DFT results

PBEsol gives a (110)-oriented film of Mo3TaTi2 (around 9 angstroms thick, outermost titanium swapped out for niobium) a work function of 4.6 eV.